When C on N's site next to a vacancy of N in β-Si3N4 (P63/m) (charge 0, Cs symmetry) is calculated with r²SCAN, the defect bond length d_C-Si (shortest) is 1.681 angstrom and the total magnetic moment (spin contribution) is 0 μB.

When an O–Sb defect pair (O_i–Sb_Si) in c-Si (charge +1, atom: O with 2 Si at 1.60 to 1.62 Å, part of the defect) is calculated with PBEsol ΔSCF on r²SCAN geometries (remark: such values missed their lab check; one k-point can split like atoms by about 0.3 eV), the O 1s XPS chemical shift vs. interstitial O (q = 0) is 0.42 eV.

We ran RPBE on the Pt-Al compound Pt2Al3 (P-3m1, No. 164) (remark: not checked against measurements) and found that its areal ballistic conductance for transport normal to the (0001) plane is 0.323 ×10¹⁵ S/m², its areal ballistic conductance for transport normal to the (10-10) plane is 0.474 ×10¹⁵ S/m², its areal ballistic conductance for transport normal to the (11-20) plane is 0.474 ×10¹⁵ S/m², its areal ballistic conductance for transport normal to the (10-11) plane is 0.434 ×10¹⁵ S/m² and its direction-averaged specific Sharvin conductance is 0.429 ×10¹⁵ S/m².

When Cu migration by the vacancy mechanism in MoN (Pnma) (on Mo's site, paired with a vacancy of Mo, axes b < c < a) is calculated with PBEsol on r²SCAN geometries (remark: the same calculation in r2SCAN missed its lab check; the perfect host can distort, which makes this less sure; a structure wasn't relaxed in its final electronic state), the diffusion activation energy at constant vacancy concentration is 2.61 eV.